Q: What does r2SCAN+D4 give for Bi2O2S (space group Pnnm, no. 58)?
A: The V/N is 18 Å^3/atom.

Task: estimate the DFT-r2SCAN result for CrFe2InSe6 (space group C2/m, no. 12).
Answer: formation enthalpy -0.5 eV per atom

Q: What does DFT-HSE06 give for tetragonal BiBrO (space group P4/nmm, no. 129)?
A: The calculated energy gap is 3.0 eV.
Measurements on BiBrO (P4/nmm) find a band gap of 2.8 eV (matlockite (PbFCl type), approximate).

Q: What does DFT-r2SCAN give for Al2Be3O18Si6 (space group P6/mcc, no. 192)?
A: The formation enthalpy is -3.1 eV per atom.
Measurements on it find a formation enthalpy of -9007 kJ/mol (beryl, 298 K).

Task: estimate the DFT-r2SCAN result for AcGeNO2 (space group P2_1, no. 4).
Answer: net spin moment 0.0 Bohr magnetons per atom

Q: What does r2SCAN+rVV10 give for Dy3InC (space group Pm-3m)?
A: The D_calc is 8.73 g/cc and the density of states at the Fermi energy is 0.08 per eV per atom.

Q: What does r2SCAN+U give for CoF4Mn (space group Cm, no. 8)?
A: The V/N is 12 Å^3/atom.

Task: estimate the DFT-HSE06 result for BBe2GaS5 (space group P1, no. 1).
Answer: calculated energy gap 3.6 eV

Task: estimate the DFT-r2SCAN result for Na2Ni3O6 (space group C2/m, no. 12).
Answer: V/N 10 Å^3/atom

Q: What does DFT-r2SCAN give for CoMnSi (space group Ima2, no. 46)?
A: The net spin moment is 1.4 Bohr magnetons per atom.

Q: What does DFT-HSE06 give for O3RbSb (space group Pn-3, no. 201)?
A: The calculated minimum direct band gap is 3.73 eV.

Q: What does DFT-PBE give for CsGdO5Rb6 (space group R3, no. 146)?
A: The net spin moment is 0.5 Bohr magnetons per atom.